{"compound": "(0001)-oriented α-Al2O3 with its surface hydroxylated to 15.3 bridging OH per nm²", "system": "surface O atom (bonded to H and Al, and to Al of the adsorbate; donating 2 H bonds to O; 0.3 Å above the adsorbate-free surface's top heavy atom) beside intact adsorbed AlCl3, coverage 0.73 per nm²", "method": "r²SCAN+rVV10", "bond length O-H [Å]": 0.99, "bond length O-Al [Å]": 1.95, "bond length O-Al (to the adsorbate) [Å]": 1.82, "shortest hydrogen-bond length from H to its acceptor (donated to O) [Å]": 1.93}
{"compound": "O-covered Ir(111) (0.25 ML, fcc sites, 2×2)", "system": "surface O atom (bonded to H and 2 Ir; donating an H bond to O; 0.4 Å above the adsorbate-free surface's top heavy atom) beside reacted CF3COOH (split into C2F3O2 (on Ir) and H (on O)), coverage 0.98 per nm²", "method": "r²SCAN+rVV10", "remark": "other products may be lower", "bond length O-H [Å]": 0.97, "shortest bond length O-Ir [Å]": 2.12, "longest bond length O-Ir [Å]": 2.14, "hydrogen-bond length from H to its acceptor (donated to O) [Å]": 1.89}
{"compound": "α-cristobalite SiO2(101) with 4.9 single silanols per nm²", "system": "surface O atom (bonded to H and Si, and to Hf of the adsorbate; level with the adsorbate-free surface's top heavy atom) beside reacted Hf(OEt)4 (turned into C8H21HfO4 (with H from the slab, on O)), coverage 0.61 per nm²", "method": "r²SCAN+rVV10", "remark": "other products may be lower", "bond length O-H [Å]": 0.97, "bond length O-Si [Å]": 1.65, "bond length O-Hf (to the adsorbate) [Å]": 2.47}
{"compound": "am-HfO2 with a surface OH concentration of 6.7 per nm²", "system": "surface O atom (bonded to H and Hf, and to Zr of the adsorbate; donating an H bond to O; level with the adsorbate-free surface's top heavy atom) beside intact adsorbed Zr(NMe2)4, coverage 0.84 per nm²", "method": "r²SCAN+rVV10", "remark": "one small patch, and a learned potential made the glass; at best metastable, as a reacted form is lower; a bond of the surface opens", "bond length O-H [Å]": 1.00, "bond length O-Hf [Å]": 2.08, "bond length O-Zr (to the adsorbate) [Å]": 2.16, "hydrogen-bond length from H to its acceptor (donated to O) [Å]": 1.59}
{"compound": "dimerized Si(100) (2×1) fully covered by OH/H pairs, one per dimer, with the OH groups in line along one side of the row", "system": "O atom (in a molecule with no bond to the surface; bonded to H and C; accepting an H bond from O, donating an H bond to O) of intact adsorbed iPrOH, coverage 0.85 per nm²", "method": "r²SCAN+rVV10", "bond length O-H [Å]": 0.98, "bond length O-C [Å]": 1.44, "hydrogen-bond length from H to its acceptor (accepted from O) [Å]": 1.64, "hydrogen-bond length from H to its acceptor (donated to O) [Å]": 1.80, "height above the adsorbate-free surface's top heavy atom [Å]": 1.4}
{"compound": "bare (001) surface of C54-TiSi2", "system": "O atom (bonded to H and C, and to Ti of the surface) of intact adsorbed HCOOH, coverage 0.64 per nm²", "method": "r²SCAN+rVV10", "remark": "the thin slab distorts; the surface is metastable, as it has a lower form", "bond length O-H [Å]": 0.97, "bond length O-C [Å]": 1.47, "bond length O-Ti (to the surface) [Å]": 2.17, "height above the adsorbate-free surface's top heavy atom [Å]": 2.0}